Compound  Space group  Case  Functional  Remark  Result
TiSSe  -  sheet  GGA-PBEsol  -  work function 5.48 eV
SnSiGe₂  P3m1  neutral V_Ge center (next to 1 Si and 3 Sn), 32-atom cell, from the pure elements  GGA-PBEsol  doubtful  defect formation energy 1.34 eV
PtSeTe  P3m1  neutral Pt-on-Se antisite, 27-atom cell  rev-vdW-DF2  -  density of states within about 0.4 eV of the Fermi level 0.327 states/eV per atom
SrZnSb₂(100) slab  I4/mmm  6.5 Å film  r2SCAN meta-GGA  doubtful: the k-mesh, or the interpolation on it, may be too coarse  work function 3.97 eV
CaLa₂HfO₆  R3  Sb_Hf center, 1 in 4  r2SCAN meta-GGA  -  substitution energy 7.84 eV
Ag₄Au₅Cu₆  R3  -  BLYP  doubtful: it includes the strain energy of another functional's geometry  energy of formation 0.17 eV/atom
CdGa₄O₇  C2/c  Hg_Ga center (site 2 of 2), 1 in 8  DFT-LDA  doubtful: it includes the strain energy of another functional's geometry  substitution energy 6.13 eV
Ca₄MgTe₅(112̄0) slab  R3̄m  8.8 Å film  rSCAN  -  ionization energy 4.77 eV
Ba₃YHf₂O₉  P3̄m1  neutral V_Hf center, 30-atom cell, from the pure elements  GGA-PBEsol  -  defect formation energy 17.97 eV
Zn₃Ga₃Al  R3̄  -  PBEsol+D3(BJ)  -  density of states within about 0.4 eV of the Fermi level 0.294 states/eV per atom
MgHgI2  P63/mmc  Cl substituting for I, 6.25% Cl  HSE06 hybrid DFT  doubtful: the cells may differ in a second way, such as a distortion that only some of them made, so their differences needn't come from the stated change  lattice constant c 24.57 Å; change in volume per atom -1.884 %
Cd₈S₅SeTe₂  Pmm2  As_Te center, 1 in 4  HSE06 hybrid DFT  -  calculated gap between filled and empty levels 0.000 eV